{"compound": "monoclinic PdNi₃Ge₂Si₂", "space_group": "Pm, No. 6", "method": "PBEsol", "average volume per atom [Å³/atom]": 13.2}